{"formula": "MoTe4W", "sg": "#164", "case": "(0001) in-plane biaxial strain of -1%", "xc": "rev-vdW-DF2", "a-axis length [Å]": 3.499, "c-axis length [Å]": 28.32, "density [g cm⁻³]": 8.738, "mean NN distance [Å]": 2.728, "shortest W nearest-neighbour distance [Å]": 2.731, "d_max from W to its first coordination shell [Å]": 2.731}
{"formula": "HfV", "sg": "#187", "case": "P = 20 GPa", "xc": "GGA-PBEsol", "a-axis length [Å]": 2.824, "c-axis length [Å]": 4.517, "density [g cm⁻³]": 12.21, "mean NN distance [Å]": 2.786, "shortest V nearest-neighbour distance [Å]": 2.786, "d_max from V to its first coordination shell [Å]": 2.824}
{"formula": "O6Pb2SnTi", "sg": "#25", "case": "(001) in-plane biaxial strain of -2.4%", "xc": "GGA-PBEsol", "a-axis length [Å]": 3.902, "cell parameter along the b axis [Å]": 7.738, "c-axis length [Å]": 4.413, "density [g cm⁻³]": 8.438, "mean NN distance [Å]": 2.033, "shortest O nearest-neighbour distance [Å]": 1.749}
{"formula": "CrInO3", "sg": "#161", "case": "(11-20) in-plane biaxial strain of +1%", "xc": "GGA-PBE", "a-axis length [Å]": 5.336, "c-axis length [Å]": 14.01, "density [g cm⁻³]": 6.252, "mean NN distance [Å]": 2.025, "shortest Cr nearest-neighbour distance [Å]": 1.991, "d_max from Cr to its first coordination shell [Å]": 2.082}